Computed values

1. Mo2ClF5 (I41md): r²SCAN+U maximum altermagnetic spin splitting 0.43 eV, average AM spin splitting 0.071 eV, E(lowest non-altermagnetic order) − E(lowest altermagnetic order) 7.0 meV per magnetic atom